Computed values

Ga2Al4AsSb5 (C2), Ge substituting for Sb (site 2 of 5), 1 in 15 by r2SCAN+rVV10 -> energy of substitution 0.96 eV
rhombohedral Rb₂ScAgF₆ (R3̄, No. 148) by GGA-PBEsol -> lattice constant a 6.249 Å, c 14.96 Å, theoretical density 4.312 g cm⁻³, average nearest-neighbor distance ⟨dNN⟩ 2.223 Å, Rb–neighbour distance averaged over the 12 closest atoms 3.113 Å
hexagonal Pd₆SnSb₂ (P6̄2m, No. 189), (101̄0) face, film 6.4 angstroms in thickness by HSE06 hybrid DFT -> near-Fermi-level density of states (DOS, window half-width ≈ 0.2 eV) 0.417 states/eV per atom
tetragonal Ta₂Al (I4₁/amd, No. 141), (001) face, film 19.4 angstroms in thickness by r2SCAN meta-GGA -> near-Fermi-level density of states (DOS, window half-width ≈ 0.2 eV) 0.504 states/eV per atom